Computed values

compound; space group; system; method; result
cadmium orthoborate; R-3c, #167; -; DFT (r2SCAN); "crystallographic density Dx 6.06 g/cm3; energy above the convex hull of competing phases 55 meV per atom; cohesive energy 4.83 eV atom⁻¹"
FeNi5Rh2; I4/mmm, #139; Va_Fe× defect, μ_Fe at the Fe-rich limit; DFT (r2SCAN); formation enthalpy 1.95 eV
Ta14AuS2; R-3, #148; -; DFT (r2SCAN); "equilibrium crystal shape (ECS) elongation 1; flatness of the equilibrium crystal habit 1; surface area fraction of the dominant form on the equilibrium crystal shape 19 %; average surface energy γ_avg of the Wulff particle 2.48 J/m2; formation energy of a 5 nm nanoparticle 0.039 eV atom⁻¹; degree of sphericity of the equilibrium crystal habit 0.97"
HfZrFe4Si2; P4/mmm, #123; -; DFT-PBEsol; "crystallographic density Dx 9.12 g/cm3; energy above the convex hull of competing phases 112 meV per atom"